Computed values

trigonal ordered Hf1.5Zr1.5C2 [P3m1] by LDA → D(E) averaged from about 0.2 eV below to about 0.2 eV above E_F 0.253 states/eV per atom
orthorhombic TiNbCu2 [Pmm2], at 4 gigapascals by PBEsol → D(E) averaged from about 0.2 eV below to about 0.2 eV above E_F 0.707 states/eV per atom, Fermi-surface average of v_F 3.862 10⁵ m/s
trigonal ordered Sn0.125Si0.875 [P3m1], in the GeSi7 lattice by r2SCAN → D(E) averaged from about 0.2 eV below to about 0.2 eV above E_F 0.078 states/eV per atom
hexagonal ZnIn [P-6m2], in the CdIn lattice by LDA → D(E) averaged from about 0.2 eV below to about 0.2 eV above E_F 0.430 states/eV per atom, Fermi-surface average of v_F 12.90 10⁵ m/s
orthorhombic TaPtAl2 [Pmc21], uniaxial strain ε = -1% along [001] by PBEsol → D(E) averaged from about 0.2 eV below to about 0.2 eV above E_F 0.500 states/eV per atom, ΔE vs. the undeformed cell 0.639 meV atom⁻¹, uniaxial normal stress (compression negative) -1.367 GPa
tetragonal Mn2NiGaN [P4/mmm], under +5.4% shear between [001] and [100] by LDA → D(E) averaged from about 0.2 eV below to about 0.2 eV above E_F 0.579 states/eV per atom, spin polarisation in the vicinity of the Fermi level -7.44 %, maximum atom-resolved spin moment 1.413 μB, ΔE vs. the undeformed cell 7.154 meV atom⁻¹, shear stress τ 4.221 GPa
orthorhombic SnSi3C2Ge2 [Pmm2], (001)-plane biaxial strain: +3%, cell clamped out of plane by r2SCAN → D(E) averaged from about 0.2 eV below to about 0.2 eV above E_F 0.223 states/eV per atom, half-trace of the in-plane stress tensor (compression negative) 6.308 GPa
tetragonal SrHfAg2Sb4 [P4mm], at 2 gigapascals by PBE → D(E) averaged from about 0.2 eV below to about 0.2 eV above E_F 0.400 states/eV per atom
trigonal RhNiCu [P3m1] by PBE → D(E) averaged from about 0.2 eV below to about 0.2 eV above E_F 1.129 states/eV per atom, Fermi-surface average of v_F 3.084 10⁵ m/s, spin polarisation in the vicinity of the Fermi level -36.69 %, maximum atom-resolved spin moment 0.714 μB
K2ZrWO6 [P4/mmm], -1.6% biaxial strain in the (100) plane by PBE → D(E) averaged from about 0.2 eV below to about 0.2 eV above E_F 0.104 states/eV per atom, ΔE vs. the undeformed cell 8.148 meV atom⁻¹, half-trace of the in-plane stress tensor (compression negative) -6.335 GPa
tetragonal Fe3CoMnNi [P4mm], in the Fe3CoPtNi lattice by LDA → D(E) averaged from about 0.2 eV below to about 0.2 eV above E_F 1.545 states/eV per atom, spin polarisation in the vicinity of the Fermi level -15.78 %, maximum atom-resolved spin moment 2.615 μB
CrNbSe4, sheet, +2.4% biaxial strain in its plane by revPBE → D(E) averaged from about 0.2 eV below to about 0.2 eV above E_F 0.175 states/eV per atom, spin polarisation in the vicinity of the Fermi level 58.97 %, maximum atom-resolved spin moment 2.950 μB, ΔE vs. the undeformed cell 6.659 meV atom⁻¹, mean normal membrane stress (tension positive) 1.267 N/m
TaSe2, nanosheet, biaxial strain ε_∥ = +2% by PBE → D(E) averaged from about 0.2 eV below to about 0.2 eV above E_F 0.834 states/eV per atom, ΔE vs. the undeformed cell 10.87 meV atom⁻¹, mean normal membrane stress (tension positive) 2.445 N/m
Mo3ReS8, sheet, -1% biaxial strain in its plane by PBE → D(E) averaged from about 0.2 eV below to about 0.2 eV above E_F 0.469 states/eV per atom
TlBi2 [P6/mmm] by PBE+SOC → D(E) averaged from about 0.2 eV below to about 0.2 eV above E_F 0.517 states/eV per atom, Fermi-surface average of v_F 8.632 10⁵ m/s
cubic Fe [Im-3m] by LDA → D(E) averaged from about 0.2 eV below to about 0.2 eV above E_F 1.030 states/eV per atom, Fermi-surface average of v_F 4.196 10⁵ m/s, spin polarisation in the vicinity of the Fermi level 31.37 %, maximum atom-resolved spin moment 1.946 μB [lab value: ordered moment 2.2 μB (for Fe, polarized neutron diffraction)]
tetragonal ZrMoN2 [P4/mmm] by PBEsol → D(E) averaged from about 0.2 eV below to about 0.2 eV above E_F 0.634 states/eV per atom, Fermi-surface average of v_F 5.205 10⁵ m/s
tetragonal SrCaRu2O6 [I-42m], uniaxial strain ε = +1% along [100] by r2SCAN → D(E) averaged from about 0.2 eV below to about 0.2 eV above E_F 0.779 states/eV per atom, ΔE vs. the undeformed cell 0.426 meV atom⁻¹, uniaxial normal stress (compression negative) 1.440 GPa
CoCuAl2 [P-6m2] by rSCAN → D(E) averaged from about 0.2 eV below to about 0.2 eV above E_F 0.325 states/eV per atom, spin polarisation in the vicinity of the Fermi level -5.90 %, maximum atom-resolved spin moment 1.116 μB
rhombohedral GaAlNSb [R3m] by LDA → D(E) averaged from about 0.2 eV below to about 0.2 eV above E_F 0.212 states/eV per atom, Fermi-surface average of v_F 10.29 10⁵ m/s
rhombohedral ordered Hf0.5Ti0.5O [R-3m], at 5 gigapascals by PBEsol → D(E) averaged from about 0.2 eV below to about 0.2 eV above E_F 0.601 states/eV per atom, Fermi-surface average of v_F 4.185 10⁵ m/s
rock salt LaAs [Fm-3m] by LDA (remark: doubtful) → D(E) averaged from about 0.2 eV below to about 0.2 eV above E_F 0.113 states/eV per atom
rhombohedral Ga2NAs [R3m] by BLYP → D(E) averaged from about 0.2 eV below to about 0.2 eV above E_F 0.151 states/eV per atom, Fermi-surface average of v_F 3.830 10⁵ m/s
La2Ir2Ga3Sb3 [Cm] by PBE → D(E) averaged from about 0.2 eV below to about 0.2 eV above E_F 0.356 states/eV per atom